Within RPBE on rescaled r²SCAN geometries, an added nitrogen atom in amorphous Mo₂C (highest transition state along the easiest infinite diffusion path in a single cell, Mo neighbor distances 1.87/1.98/2.05 Å, no ZPVE) (remark: not checked against measurements; a saddle's energy may be too low, if the glass itself settled; for H in metallic glasses such barriers are mostly above the measured ones; a learned potential made the glass) is found to have a permeation activation energy E_P per atom with respect to N₂ gas of 1.79 eV.

Random substitution of silicon by aluminum in cobalt disilicide (CoSi₂) (No. 225) (c = 2.9/100 per lattice site, or 4% relative to Si sites only, static ions, directional average) was studied in LDA + Kubo-Greenwood on PBEsol geometries (remark: the extrapolation to zero broadening is over 20% unsure), where its residual electrical resistivity equals 3.8 μΩ·cm and its concentration-normalised residual resistivity of the defects equals 1.3 μΩ cm per % of sites.

Vacancy-mediated migration of Cr in IrAl (No. 221) (substitutional on the Ir site, paired with V_Ir) was studied in PBEsol on r²SCAN geometries (remark: not checked against measurements), where its impurity–vacancy binding energy (positive if attractive) equals -0.29 eV.

the decomposition of CH₃CH₂CH₂CH₂* into CH₃CH₂CH₂CH* and H* over Si/Ti-terminated TiSi₂(131) in the C54 phase (lattice constants ordered a < b < c) was studied in harmonic transition-state theory on optB88-vdW//rev-vdW-DF2 (remark: the same calculation in rev-vdW-DF2 missed its lab check on barriers), where its log10 of the forward rate constant in s⁻¹ at 200 °C equals 6.0, its log10 of the forward rate constant in s⁻¹ at 300 °C equals 7.3, its log10 of the forward rate constant in s⁻¹ at 400 °C equals 8.2 and its log10 of the site-normalized backward rate constant in s⁻¹ at unit coverages, 300 °C equals 5.9.

Within r²SCAN+rVV10//rev-vdW-DF2, breakdown of CH₃C(O)₂CC(O)O already adsorbed on rhodium (100) into CH₃C(O)O* and CC(O)O* (remark: not checked against measurements) is found to have a reaction energy E_rxn, non-interacting separate adsorbates of -0.62 eV.

Within harmonic transition-state theory on r²SCAN+rVV10//rev-vdW-DF2, the reaction Al(CH₃CH(CH₂)CH₃)3F* → Al(CH₃CH(CH₂)CH₃)2F* + CH₃CH(CH₂)CH₃* on Al-terminated D023-ZrAl₃(110) (remark: the same calculation in rev-vdW-DF2 missed its lab check on barriers) is found to have a log10 of the forward rate constant in s⁻¹ at 200 °C of 5.1, a log10 of the forward rate constant in s⁻¹ at 300 °C of 6.5, a log10 of the forward rate constant in s⁻¹ at 400 °C of 7.4 and a log10 of the site-normalized backward rate constant in s⁻¹ at unit coverages, 300 °C of 3.1.

Cl at a vacancy of Os near Os on Al's site in OsAl (No. 221) was studied in LAK + defect scattering theory (remark: not checked against measurements; spin-orbit coupling would change it), where its dilute-limit defect resistivity per at.% equals 16.3 μΩ cm per at.%.

Within LAK on r²SCAN geometries, a Ga atom (bonded to 6 O at 1.93 to 2.30 Å) in a-InGaO (In:Ga = 2:1) (non-defective cell, melt-quench realization 8) (remark: such values missed their lab check; a learned potential made the glass) is found to have a ⁷¹Ga quadrupole coupling constant (C_Q) of 21.1 MHz.